Ca₂RuGa₂ [Immm]
functional: r2SCAN
mean Bader charge (Ca): 1.35 e
mean Bader charge (Ru): -1.45 e
mean Bader charge (Ga): -0.63 e

SrPt₄Tl [F-43m]
functional: r2SCAN
field gradient Vzz (Sr): 0.00 ×10²¹ V/m²
field gradient Vzz (Tl): 0.00 ×10²¹ V/m²